Computed values

La-doped polar orthorhombic (Pca2_1) Hf0.5Zr0.5O2 with La on 6.25% of cation sites, compensating vacancies on 1.56% and uncompensated vacancies on 3.12% of the O sites, zero external stress, single Hf15Zr15La2O61 SQS cell, concerted ferroelectric switching via tetragonal geometry
functional: PBEsol
remark: not checked against measurements; the tetragonal structure is distorted
switching barrier E_b: 59.2 meV per formula unit
total energy change on polarization reversal with the dopant configuration frozen: 45.6 meV per formula unit
P_s along c (ΔP/2): 44.9 μC/cm²

clean (110) surface of W, reaction Me* + H* → CH4 (ligand's removal by adsorbed hydrogen; following CH4 → Me* + H*), lateral cell area of 1.13 nm²
functional: transition-state theory on RPBE//r2SCAN+rVV10
remark: not checked against measurements
log10 of the rate coefficient in s⁻¹ for the barrier crossing out of an intermediate at 100 °C: -4.8
log10 of the rate coefficient in s⁻¹ for the barrier crossing out of an intermediate at 200 °C: -0.6
log10 of the rate coefficient in s⁻¹ for the barrier crossing out of an intermediate at 300 °C: 2.0
log10 of the rate coefficient in s⁻¹ for the barrier crossing out of an intermediate at 400 °C: 3.9

bare Co(0001) slab, C atom (bonded to 3 H and S) of intact adsorbed MeSO3H, surface concentration Γ = 1.19 nm⁻²
functional: PBEsol ΔSCF on r2SCAN+rVV10 geometries
remark: not checked against measurements; at best metastable, as a reacted form is lower
core-level C 1s binding-energy shift (relative to C bonded to 3 H and S in gaseous MeSO3H, after adding the adsorbate-free surface's work function): -1.52 eV

H3PO4-promoted aqueous-phase hydrolysis of the Si-Ge linkage in the SiH(GeH3)2-GeH3 cluster representing SiGe, direct reaction in 1 M etchant without forming an adduct, 3 extra explicit solvent waters
functional: r2SCAN-D4/SMD//B3LYP-D4
remark: this method missed its lab check
ΔG of the reactant complex vs. separated reactants (25 °C): 31.7 kJ/mol
Gibbs energy of the first transition state relative to the separated reactants (Si-O forms, Si-Ge breaks and 2 H transfers, 25 °C): 130.8 kJ/mol
Gibbs free energy of the intermediate (bond cleaved, new group on the central atom) relative to the separated reactants at 25 °C: 114.7 kJ/mol
relative Gibbs energy of TS2 (3 H transfers, 25 °C, separated reactants = 0): 105.6 kJ/mol
relative free energy of the product complex (PC) at 25 °C, with the sum of the isolated reactants set to zero: -0.6 kJ/mol

gaseous Rh(hfac), name: (hexafluoroacetylacetonato)rhodium
functional: G0W0@ωB97X-D3(BJ)//ωB97X-D3(BJ)
remark: not checked against measurements; a ground state's spin is unsure
electron binding energy of occupied level 13, numbered downward from the highest with degenerate levels taken together: 14.0 eV
electron binding energy of occupied level 14, numbered downward from the highest with degenerate levels taken together: 14.6 eV
electron binding energy of occupied level 15, numbered downward from the highest with degenerate levels taken together: 14.9 eV
electron binding energy of occupied level 16, numbered downward from the highest with degenerate levels taken together: 15.3 eV
electron binding energy of occupied level 17, numbered downward from the highest with degenerate levels taken together: 15.8 eV
electron binding energy of occupied level 18, numbered downward from the highest with degenerate levels taken together: 15.9 eV

ferroelectric orthorhombic hafnia, Sc(Hf) defect, total magnetization (μB): 1 for q = 0, 0 for q = -1
functional: HISS
remark: the same atoms are lower as another defect; this method missed its lab check
acceptor ionization energy (0/−1): 1.26 eV
(0/−1) thermodynamic transition level below the conduction band edge: 5.71 eV

amorphous In-Ga-Zn oxide (In:Ga:Zn = 1:1:2), O atom (bonded to 1 Ga and 3 Zn; 3.17 Å from the defect) at an O vacancy (charge +2; the missing O was bonded to 1 Ga and 3 Zn; nearest metals Zn at 2.1 Å, Zn at 2.3 Å, Ga at 2.9 Å, Zn at 2.9 Å and Zn at 3.4 Å)
functional: HSE06 on r2SCAN geometries
remark: such values missed their lab check; a learned potential made the glass
¹⁷O NMR quadrupolar coupling parameter C_Q: 3.95 MHz

interstitial H near the interface of Al2O3 on Si(001), 7.9 Å into the Si from interface 2, the lower (001) face of Si against Al2O3, bonded to 2 Si at charge +1, bonded to 1 Si at charge -1, Fermi level at the VBM of Si, against H2 molecules
functional: r²SCAN
remark: one site in one model; its depth differs with its charge; not checked against measurements
formation energy of the +1 charge state: 1.09 eV